DFT results

We ran PBEsol ΔSCF on r2SCAN+rVV10 geometries on a surface Ir atom (bonded to 9 Ir, and to C of the adsorbate; 0.1 Å above the adsorbate-free surface's top heavy atom) beside reacted MgCp2 (split into C5H5Mg (on Ir) and C5H5 (on Ir)) on clean Ir(111) surface (coverage = 0.98/nm2) (remark: its lab check passed, but had no case like this; other products may be lower) and found that its core-level Ir 4f7/2 binding energy (from the Fermi level, calibrated to one measured line) is 60.52 eV and its core-level Ir 4f7/2 binding-energy shift (relative to the substrate's own line) is -0.29 eV.